formula, case, functional, Voronoi atomic spin population ρ [electrons], s-orbital spin population in the atom's PAW sphere [electrons], site-projected net spin of p character (PAW sphere) [electrons], integrated d spin density inside the atomic PAW sphere [electrons]
Si, "(In_Si–Sn_Si) defect complex, charge 0, spin 1/2, about C3v symmetry, nucleus: In with 3 Si at 2.51 Å and 1 Sn at 2.80 Å, part of the defect, 2.8 Å from the atom with the most spin", HSE06, 0.151, 0.003, 0.154, 0.018